Calculated properties

When Ti incorporated on the La sublattice in hexagonal La2O3 (net spin 1 μB at charge 0 and 0 μB at charge -1, in a metastable form at charge 0) is calculated with r2SCAN (remark: the spin is unsure; one vibration describes it poorly; from an extrapolated curve; such values missed their lab check), the Huang Rhys factor (charge -1, from the geometry of charge 0) is 50.
When Al on Ga's site next to a vacancy of O in β-Ga2O3 in C2/m (on the O site with 3 Ga neighbours at a mean 1.91 Å and the Ga site with 6 O neighbours at a mean 2.00 Å, net spin 1 μB at charge +1 and 0 μB at charge 0, in a metastable form at charge 0) is calculated with HISS (remark: one charge is never the lowest (negative U); the pair isn't bound at some charges; one vibration describes it poorly; such values missed their lab check), the Huang Rhys factor (charge +1, from the geometry of charge 0) is 72, the effective phonon energy (charge +1, along the +1/0 configuration coordinate) is 28 meV, the Huang Rhys factor (charge 0, from the geometry of charge +1) is 55 and the effective phonon energy (charge 0, along the +1/0 configuration coordinate) is 24 meV.
When Li incorporated on the Al sublattice in alpha-Al2O3 in R-3c, no. 167 (net spin 0 μB at charge 0 and 1 μB at charge -1) is calculated with HISS (remark: one vibration describes it poorly; from an extrapolated curve; such values missed their lab check), the Huang Rhys factor (charge 0, from the geometry of charge -1) is 26.